DFT results

Task: estimate the PBEsol result for ordered AlP0.5Sb0.5 (P3m1) (remark: doubtful: the gap is so narrow that the bands may be inverted).
Answer: CBM effective mass 0.16 m_e

Q: What does PBE give for rock-salt NaBr (Fm-3m)?
A: The CBM effective mass is 0.32 m_e.

Q: What does PBE give for Ga1 H1 Sn1 Sr1 (P3m1) (remark: doubtful)?
A: The CBM effective mass is 0.03 m_e.

Task: estimate the PBEsol result for 3C-SiC (F-43m) (+4.5% biaxial strain in the (110) plane).
Answer: CBM effective mass 0.30 m_e
In experiments on unstrained SiC (zincblende, F-43m), the electron mass is 0.31 m_e.

Task: estimate the PBE result for zinc-blende AlP.
Answer: CBM effective mass 0.33 m_e

Q: What does SCAN give for KNa3O2 (Pn-3m)?
A: The CBM effective mass is 0.37 m_e.

Task: estimate the MS2 result for rutile SnO2 (-1.5% biaxial strain in the (001) plane, other dimensions held).
Answer: CBM effective mass 0.20 m_e
In the lab, unstrained SnO2 (P42/mnm) shows an electron mass of 0.3 m_e (density-of-states).

Q: What does r2SCAN give for ordered Sc0.5In0.5N (P4/mmm)?
A: The CBM effective mass is 0.13 m_e.

Task: estimate the WC result for Cd2SSe (P-4m2).
Answer: CBM effective mass 0.07 m_e

Q: What does PBE give for hexagonal La2O2S (P-3m1) (+3% biaxial strain in the (0001) plane)?
A: The CBM effective mass is 1.05 m_e.

Q: What does MS2 give for KAs4O6Br (P6/mmm) (on the lattice of KAs4O6Cl)?
A: The CBM effective mass is 0.38 m_e.

Task: estimate the PBE result for wurtzite Si0.5Ge0.5 (P6_3mc) (-2.4% biaxial strain in the (0001) plane).
Answer: CBM effective mass 0.26 m_e